YAu$_2$ (Imma) | r2SCAN | mass density 12.33 g cm⁻³ | energy of cohesion 4.49 eV per atom | density of states at the Fermi energy 0.49 per eV per atom
ZnFe2Cr3O8 (R-3m) | r2SCAN | volume 10.4 Å³/atom
Cs$_6$AuSbTe (P$\bar{6}$) | r2SCAN+rVV10 | volume 50.2 Å³/atom
Sr$_4$CoO$_5$ (P2$_1$/m) | r2SCAN+U | calculated bandgap energy 2.56 eV
YAlH$_3$F$_9$ (R3) | r2SCAN | formation enthalpy -3.03 eV per atom
FrCuNpTe$_3$ (Cmmm) | r2SCAN+rVV10 | bulk modulus B 26 GPa
RbKPd (F$\bar{4}$3m) | r2SCAN | formation enthalpy 0.10 eV per atom
Cs$_7$Cu$_2$Cl$_{11}$ (P$\bar{1}$), element: Cu | PBEsol+U+V | average Hubbard interaction ⟨U⟩ by the linear-response (LR) method 8.08 eV | linear-response inter-site V averaged over the ligands 0.13 eV | fraction of d character at the top of the valence band in PBEsol+U+V 1 %